Simulation summary

## ordered Sr0.5Ca0.5Ag (Pmma), neutral V_Ag (next to 2 Ag, 6 Ca and 1 Sr), 32-atom cell, μi = μi(pure element)
MACE-MPA-0 (machine-learned potential) results
defect formation energy: 0.8 eV

## intermetallic Y4Ni3Bi8 (P-4m2), neutral Ni_i, 30-atom cell, μi = μi(pure element)
r2SCAN results
defect formation energy: 0.1 eV

## YGa3Al2 (P-3m1), neutral Y vacancy, 36-atom cell, from the pure elements
LDA results
remark: doubtful: it includes the strain energy of another functional's geometry
defect formation energy: 3.8 eV

## intermetallic Ti6Ir7Al16 (Fm-3m), neutral O_i, 29-atom cell, μi = μi(pure element)
MACE-MPA-0 (machine-learned potential) results
defect formation energy: -4.4 eV

## intermetallic BaMg4In8 (C2/m), neutral H_i, 26-atom cell, μi = μi(pure element)
HSE06 results
remark: doubtful: it includes the strain energy of another functional's geometry
defect formation energy: 0.3 eV

## S2 Se1 Te2 Zn5 (R3m), neutral V_Zn (next to 3 S and 1 Se), 40-atom cell, μi = μi(pure element)
PBEsol results
defect formation energy: 2.8 eV

## CuGaCl2I2 (P1), neutral I vacancy (site 2 of 2), 36-atom cell, from the pure elements
PBEsol results
defect formation energy: 2.3 eV

## intermetallic Pt4Cu3 (R3), neutral V_Pt (site 2 of 2), Cu-rich limit, 28-atom supercell
PET-OMat-S (machine-learned potential) results
defect formation energy: 1.0 eV

## intermetallic Nb2Cr (I4/mmm), neutral Nb_Cr, Cr-rich limit, 27-atom supercell
MACE-MPA-0 (machine-learned potential) results
defect formation energy: 0.0 eV

## intermetallic TiPd12Sn3 (P4/mmm), neutral Sn_Pd (site 5 of 5), 32-atom cell, μi = μi(pure element)
PBEsol results
defect formation energy: 0.9 eV

## aluminum selenide (Al2Se3) (P3m1), neutral V_Se (site 2 of 3), Se-rich limit, 45-atom supercell
HSE06+D3(BJ) results
remark: doubtful: it includes the strain energy of another functional's geometry
defect formation energy: 4.1 eV

## Zr2InS4 (P2/m), neutral S vacancy (site 1 of 2), 28-atom cell, from the pure elements
r2SCAN results
defect formation energy: 3.9 eV

## rubidium calcium chloride (RbCaCl3) (R3c), neutral V_Cl, 30-atom cell, μi = μi(pure element)
PET-OMat-S (machine-learned potential) results
defect formation energy: 4.3 eV

## Hf2Zr2SSe7 (P3m1), neutral Hf interstitial, 48-atom cell, from the pure elements
rVV10 results
defect formation energy: -0.6 eV

## Cl1 H1 Sc1 (R-3m), neutral V_H, 24-atom cell, μi = μi(pure element)
HSE06+D3(BJ) results
remark: doubtful: it includes the strain energy of another functional's geometry
defect formation energy: 1.0 eV

## As2 Rb2 Si1 (Ibam), neutral V_Si, 30-atom cell, μi = μi(pure element)
r2SCAN results
defect formation energy: 3.0 eV